First-principles data

DFT-HSE06 predicts that orthorhombic Sc3Cu2Ga9 [Immm, orthorhombic] has a formation energy of -0.44 eV/atom.